Calculated properties

Crystal	Space group	Theory	Enthalpy of formation [eV/atom]
tetragonal Be2Ir2Gd	I4/mmm	r2SCAN	-0.6
hexagonal Sc3La	P63/mmc	PBE	0.1